formula & symmetry & system & functional & remark & result \\
\hline
rutile GeO2 & P42/mnm & Sb on Ge's site, charge +1 & PBEsol & - & radial distance R of the 4 nearest O atoms from Sb 1.97 Å; Sb–O stretching force constant for the 4 nearest O neighbors 13.9 eV/Å²; Sb–O distance (5th to 6th nearest O atoms) 1.97 Å; k$_{stretch}$(Sb–O) for the 5th–6th nearest O 12.0 eV/Å² \\
gaseous CoI3⁻ & - & quartet, anion of: cobalt triiodide & ωB97X-D3(BJ) & - & Co partial atomic charge (Hirshfeld) 0.16 e; Hirshfeld charge per I atom -0.39 e; Hirshfeld N$_{α}$ − N$_{β}$ for the Co atom 2.65; Hirshfeld spin population on each I atom 0.12 \\
Al(Me-amd)(CH3) adsorbed on Al-terminated θ-CuAl2(001) & - & Me-amd: N,N'-dimethylacetamidinate & optB88-vdW//rev-vdW-DF2 & the same calculation in rev-vdW-DF2 missed its lab check & formation energy ΔE$_{f}$ with respect to solid aluminum and gaseous CH$_{4}$, NH$_{3}$ and H$_{2}$ 2.13 eV \\
AlMe2(OiPr) adsorbed on Ru(0001), with a full layer of H in fcc hollows & - & molecularly adsorbed at 0.99 per nm² & r2SCAN+rVV10 & at best metastable, as a reacted form is lower in r2SCAN+rVV10 & E$_{def}$(surface) 0.02 eV; molecular deformation energy on adsorption 0.12 eV; interaction energy between the deformed adsorbate and the deformed surface -0.94 eV; non-local van der Waals contribution to the adsorption energy -0.62 eV \\
amorphous indium gallium zinc oxide with an atomic ratio of In:Ga:Zn = 3:1:2 & - & O atom (bonded to 2 In and 1 Ga; 2.92 Å from the defect) at an O vacancy holding one H (charge -1; as H on metal; the missing O was bonded to 3 In and 1 Zn; nearest metals In at 1.7 Å, In at 2.1 Å, In at 2.5 Å, In at 2.7 Å and Zn at 3.7 Å) & r2SCAN & not checked against measurements; a learned potential made the glass; it may ionize in a larger cell; metals trap two of the electrons, and in HSE06 such forms are almost never as stable as charge +1; without the cell's charged background, about 0.2 eV higher per unit of positive charge; with the core hole its sign may differ & O 1s XPS binding energy shift (initial-state approximation) referenced to the mean of all O sites in the defect-free film -0.46 eV; initial-state O 1s core-level shift (CLS) from the same atom's binding energy in the pristine structure 0.10 eV \\
clean Si(001)-(2×1) & - & reaction AsH3(g) → AsH2* + H* (dissociative adsorption) at facing atoms of two dimer rows (bare Si and bare Si), periodic surface cell, 2.36 nm² & r2SCAN+rVV10 & a state with two lone dangling bonds may have a lower, spin-polarized form & change in the product's energy relative to the separated reactants on including ZPE 0.07 eV \\
bare Cu(111) slab & - & reaction SiMe2(nBu)(NMe2) → C8H20NSi* + H* (by C-H scission; SiMe2(nBu)(NMe2) = butyl(dimethylamino)dimethylsilane), simulation cell cross-section 1.48 nm² & r2SCAN+rVV10 & - & d$_{TS}$(C–H) of the bond cleaved in the reaction 1.68 Å; lower bound on ν$_{imag}$ of the transition state 988 cm⁻¹; zero-point energy correction to the transition-state energy relative to the separated reactants -0.17 eV \\
Be-doped wurtzite Zn$_{0.67}$Mg$_{0.33}$O with Be on 8.33% of cation sites & - & stress-free, Zn$_{28}$Mg$_{16}$Be$_{4}$O$_{48}$ SQS supercell, one configuration, monodomain & r2SCAN & the same calculation in r2SCAN+rVV10 missed its lab check & piezoelectric coefficient d$_{33}$ 13.4 pm/V; piezoelectric coefficient d$_{31}$ -6.1 pm/V; piezoelectric coefficient d$_{15}$ -8.8 pm/V; d$_{33,f}$ with in-plane substrate clamping, along c 6.98 pm/V \\
post-abstraction complex for RuCl4 + SiH3 → RuCl3 + SiH3Cl (gas phase) & - & doublet state & ωB97X-D3(BJ) & a ground state's spin is unsure & relative entropy at 298 K and 1 bar (vs. separated reactants) -147.0 J/(mol K) \\
bare Mo(110) & - & reaction [C4H4N]* + MoO2Cl2 → Cl* + [C4H4N]MoO2Cl* at a full inhibitor layer of pyrrole (bound by pyrrole → C4H4N* + ½ H2; 4.6 per nm²), 1.54 nm² cell, gas at 10 Pa & transition-state theory on rev-vdW-DF2//r2SCAN+rVV10 & not checked against measurements; from a constrained structure, not a true saddle; the adsorbed precursor is ionized, so this holds only at about one per cell; with estimated vibrations & log10 of the forward rate constant from the adsorbed state (s⁻¹) at 400 °C 5.1 \\
gaseous Al(O2CH)2 & - & name: bis(formato)aluminium & ωB97M-V//ωB97X-D3(BJ) & - & proportion of Al 3s character in the vertically ionised molecular orbital 42 %; proportion of Al 3p character in the vertically ionised molecular orbital 33 %; proportion of O 2p character in the vertically ionised molecular orbital 13 %; fraction of the orbital vacated by vertical ionization not spanned by the occupied free-atom shells 6 %; root-mean-square radius of the orbital emptied on vertical ionisation 1.7 Å \\
antipolar orthorhombic (Pbca) HfO$_{2}$ doped with 3.12 cat.% Ni, charge-compensated by oxygen vacancies on 1.56% of the O sites & - & zero stress, one Hf$_{31}$NiO$_{63}$ special quasirandom structure (SQS) & LDA & not checked against measurements & shortest edge length of the pseudo-cubic unit cell 4.944 Å; intermediate pseudo-cubic cell parameter 5.012 Å; maximum pseudocubic lattice parameter 5.171 Å \\
a-InGaZnO$_{4}$ & - & Zn atom (bonded to 4 O; to 5 O without the defect; 2.16 Å from the defect) at an O vacancy (charge +2; the missing O was bonded to 1 Ga and 2 Zn; nearest metals Zn at 2.2 Å, Ga at 2.5 Å, Zn at 2.8 Å, Ga at 3.1 Å and Ga at 3.5 Å) & r2SCAN & not checked against measurements; a learned potential made the glass; without the cell's charged background, about 0.2 eV higher per unit of positive charge; with the core hole its sign may differ & Zn 1s XPS binding energy shift (initial-state approximation) referenced to the mean of all Zn sites in the defect-free film -0.18 eV; initial-state Zn 1s core-level shift (CLS) from the same atom's binding energy in the pristine structure 0.42 eV \\
wurtzite CdS & P63mc & Sn on S's site & r2SCAN+rVV10 with HSE06 band edges & a charge may not be stable & ZPL (h⁺ capture at q = 0) 1.33 eV; Franck-Condon shift d$_{FC}$ for capture of a hole by a center of charge 0 0.39 eV; average phonon energy ⟨ħω⟩ for hole trapping at a defect of charge 0 19 meV; lower bound on the Huang–Rhys factor S for hole capture in charge state 0 20.3; ΔE$_{b}$ (classical, nonradiative hole capture, q = 0) 0.57 eV; FWHM at 300 K of the luminescence from hole capture by a centre of charge 0 0.34 eV \\
gaseous GeCl(NH2)3 & - & name: triaminochlorogermane & ωB97M-V without VV10//ωB97X-D3(BJ) & - & permanent electric dipole moment 0.45 D \\
Ru-site K in amorphous Ru$_{50}$Ta$_{50}$ & - & averaged over sites & r2SCAN & a learned potential made the glass & Bader charge of K 0.46 e; atomic volume of K from Bader analysis 12.9 Å³; K magnetic moment 0.0 μ_B; distance from K to its nearest neighbor 2.65 Å \\
Si-terminated fluorite CoSi2(111) with 8.2 H atoms per nm², deposited at random and annealed & - & mean of 2 samples, cut with its top layer 0.77 Å above the next (Co) layer, 147 Å² surface cell & r2SCAN & - & average Co-H bonding distance, added atoms to substrate atoms 1.59 Å; average Si-H bonding distance, added atoms to substrate atoms 1.66 Å \\
isolated La⁰–Ta⁰ atom pair & - & most stable electronic state found within the spin-unrestricted approach & scalar-relativistic r2SCAN & - & net number of unpaired electrons at 0.4 Å 0.00; net number of unpaired electrons at 0.45 Å 0.00; net number of unpaired electrons at 0.5 Å 0.00; net number of unpaired electrons at 0.6 Å 0.00; net number of unpaired electrons at 0.7 Å 4; net number of unpaired electrons at 0.8 Å 0.00 \\
SiI$_{4}$ on the Co/Si-terminated (100) surface of CoSi & - & - & RPBE//rev-vdW-DF2 & the same calculation in rev-vdW-DF2 missed its lab check on binding energies; an adsorbate has partly split & adsorption Gibbs free energy ΔG$_{ads}$(T, p) at T = 200 °C and p = 10 Pa, harmonic approximation -0.15 eV; adsorption Gibbs free energy ΔG$_{ads}$(T, p) at T = 300 °C and p = 10 Pa, harmonic approximation 0.11 eV; adsorption Gibbs free energy ΔG$_{ads}$(T, p) at T = 400 °C and p = 10 Pa, harmonic approximation 0.36 eV \\
a-Ga-Zn-O (cation ratio Ga:Zn = 1:1) & - & O atom (bonded to 1 Ga and 2 Zn; 3.06 Å from the defect) at an O vacancy holding two H (charge +2; as one H on metal and a hydroxyl; the missing O was bonded to 2 Ga and 2 Zn; nearest metals Ga at 1.8 Å, Zn at 2.6 Å, Zn at 2.9 Å, Ga at 3.0 Å and Zn at 3.1 Å) & r2SCAN & not checked against measurements; a learned potential made the glass; without the cell's charged background, about 0.2 eV higher per unit of positive charge; with the core hole its sign may differ & O 1s XPS binding energy shift (initial-state approximation) referenced to the mean of all O sites in the defect-free film -0.41 eV; initial-state O 1s core-level shift (CLS) from the same atom's binding energy in the pristine structure -0.04 eV \\
free-standing α-Al$_{2}$O$_{3}$(0001) slab (corundum, R$\bar{3}$c) with 5 cation layers & - & indices based on a 4.8 × 4.8 × 13.0 Å unit cell, bare surfaces & one-shot HSE06 on r2SCAN+rVV10 orbitals and geometries & not checked against measurements & γ$_{surf}$ (mean of both faces) 1.75 J/m²; energy relative to the bulk α (corundum, R-3c) phase 426.2 meV per cation \\
pristine monoclinic ZrO$_{2}$(001) & - & surface Zr atom (bonded to 6 O; 1.1 Å below the surface's top heavy atom; one of 4 alike) & HSE06 ΔSCF on r2SCAN+rVV10 geometries & its lab check passed, but had no case like this; the surface is metastable, as it has a lower form; less sure for a transition metal in a compound & Zr 3d5/2 CLS relative to the substrate component -0.15 eV \\
AlN(0001), with NH2 on three in four of the top Al atoms and NH3 on the rest, carrying the product of N-H* + MoCl5 → N-MoCl4* + HCl & - & reaction MoCl4* + H2 → MoHCl3* + HCl, 1.00 nm² cell & HSE06-D3(BJ)//r2SCAN+rVV10 & not checked against measurements; the polar slab has an unscreened field; the precursor's own reaction is doubtful & barrier height measured from the adsorbed state 1.31 eV; transition-state energy referenced to the reactants at infinite separation 1.29 eV; E(adsorbed products) − E(separated reactants) 0.52 eV; overall energy change of reaction from isolated reactants to isolated products 0.93 eV; product desorption energy 0.41 eV \\
polar orthorhombic (Pca21) ZrO2 with Mg on 3.12% of the cation sites and compensating vacancies on 1.56% of the O sites & - & (001) film at +1% biaxial strain, one quasi-random Zr31MgO63 cell, uniform polarization reversal with the polar and spacer layers swapping roles & LDA & not checked against measurements & relative energy of the reversed state (initial state = 0, dopants not redistributed) 17.6 meV per formula unit; P$_{s}$ along c (ΔP/2) 49.4 μC/cm² \\
dissociative electron ionisation of an isolated MgI(OH) molecule giving neutral Mg(OH), I⁺ and 2 outgoing electrons & - & - & ωB97M-V//ωB97X-D3(BJ) & not checked against measurements & thermochemical threshold at 0 K 13.78 eV \\
amorphous SiO$_{2}$ with 4.1 OH per 100 Å² of surface & - & reaction [C4H12NSi]* + Ru(chd)(CO)3 → [C4H12NSi]Ru(chd)(CO)2* + CO (Ru(chd)(CO)3 = tricarbonyl(1,3-cyclohexadiene)ruthenium) at a full inhibitor layer of bis(dimethylamino)dimethylsilane (bound by SiMe2(NMe2)2 + H* → SiC4H12N* + C2H7N; 2.1 per nm²), less one molecule per cell,, simulation cell cross-section 1.45 nm² & optB88-vdW//r2SCAN+rVV10 & not checked against measurements; an unconfirmed saddle; one patch of a glass that a learned potential made; the reference layer relaxed to a lower form; the slab has a lower form & transition-state energy referenced to the reactants at infinite separation 1.11 eV; barrier height measured from the adsorbed state 2.04 eV \\
Al-terminated RuAl(100) with one Ru atom 1.3 Å below the surface replaced by Ge & - & - & RPBE on rescaled rev-vdW-DF2 geometries & the same calculation in rev-vdW-DF2 missed its lab check on pure metals; metastable, as the impurity lies lower away from the site & formation energy of substitutional Ge on the Ru site (referenced to the elemental solids) 1.87 eV; segregation energy E$_{seg}$ with respect to the same type of site at a depth of 4.3 Å (negative if this site is favoured) 0.93 eV \\
otherwise H-covered diamond(111) & - & reaction CH3* → CH2* + H* (decomposition of an adsorbed fragment; the group's H moves to a surface C atom that is two bonds from its site) at two neighbouring top atoms (C-CH3 and bare C), 0.88 nm² cell & transition-state theory on RPBE//r2SCAN+rVV10 & r2SCAN+rVV10 missed its lab check on barriers & lg(k/s⁻¹) for passage through the transition state at 700 °C 7.5; lg(k/s⁻¹) for passage through the transition state at 900 °C 8.5; lg(k/s⁻¹) for passage through the transition state at 1100 °C 9.2 \\
TaRh$_{2}$ & #62 & structure optimized with r2SCAN, axes chosen so that c > a > b & r2SCAN+SOC & - & ballistic-limit conductance per cross-sectional area, current crossing the (111) plane 0.281 ×10¹⁵ S/m² \\
an O vacancy with added F near the interface of amorphous HfO2 on amorphous InGa3Zn2O8 & - & 0.7 Å into the amorphous InGa3Zn2O8 from interface 2 & HSE06 & one site in one model; shallow levels aren't counted & stable charge q between the valence and conduction band edges of a-InGa$_{3}$Zn$_{2}$O$_{8}$ 1 e \\
m-hafnium oxide & - & point defect N$_{O}$, O site surrounded by 3 Hf atoms averaging 2.08 Å away, m$_{tot}$(q = +1) = 0 μB, m$_{tot}$(q = 0) = 1 μB & r2SCAN & one charge is never the lowest (negative U); a lower electronic state was found; one vibration describes it poorly; such values missed their lab check & Huang–Rhys factor for lattice relaxation after the charge-state change 0 → +1, evaluated in charge state +1 23; effective phonon energy at charge +1, +1/0 configuration coordinate 61 meV; effective phonon energy at charge 0, +1/0 configuration coordinate 35 meV \\
Ir(111), with a quarter layer of O in fcc hollows (2×2) & - & C atom (in CH; bonded to H, and to O and Ir of the surface) of reacted CH2 (split into CH (on Ir and O) and H (on Ir)), coverage 0.98 per nm² & RPBE ΔSCF on r2SCAN+rVV10 geometries & other products may be lower & BE(C 1s) relative to the Fermi edge with single-line experimental calibration 285.13 eV \\